formula & symmetry & functional & formation enthalpy [eV atom⁻¹] \\
\hline
Na2PbF6 & #162 & r2SCAN+rVV10 & -2.53 \\
MgGa2Se4 & #166 & HSE06+D3 & -0.92 \\
ThHf2Sb & #63 & r2SCAN meta-GGA & -0.57 \\
TlSrCl3 & #62 & r2SCAN+rVV10 & -2.23 \\